First-principles data

Formula	Symmetry	Case	Functional	Result
Li2GeTe3	Imm2	-	PET-OMat-S (machine-learned potential)	lowest Γ-point phonon frequency excluding acoustic modes (imaginary reported as negative) 32.65 cm⁻¹
InAl2C	P63/mmc	at 6 GPa	r²SCAN	electronic density of states near the Fermi level (within about 0.2 eV) 0.117 states/eV per atom
Sn2ZrS4Te2	P-3m1	at 6 GPa	HSE	computed bandgap energy 0.0 eV
WFeNi6	P4/mmm	at 10 GPa	GGA-PBEsol	electronic density of states near the Fermi level (within about 0.2 eV) 1.180 states/eV per atom; spin polarization near the Fermi level -42.22 %; maximum spin magnetic moment on a single atom 2.883 Bohr magnetons; spin-orbit-induced magnetic anisotropy energy (positive for an easy axis) 0.060 meV/atom; uniaxial magnetocrystalline anisotropy constant Ku (positive for easy axis) 0.904 MJ/m³; mL (most magnetic element) 0.068 Bohr magnetons
L1₂-ordered Pt3Ag	-	-	vdW-DF3-opt2	mean Fermi speed 4.241 10⁵ m/s
C12H32N2S9	C2	-	HSE06+D3(BJ)	computed smallest valence-to-conduction band gap at the same k-point 3.211 eV
CaLiGa3	I-4m2	-	OFR2	volume 19 Å3/atom
Mn3Fe3Co2Ni2	P4mm	-	MEAM (force field)	volume 12 Å3/atom